First-principles data

With WC, we obtain for NbWNi₂Ge₂ [Pmn2₁, #31] (remark: doubtful: it includes the strain energy of another functional's geometry) an energy of mixing from NbNiGe and WNiGe in the Pnma structure of -11.27 meV/atom.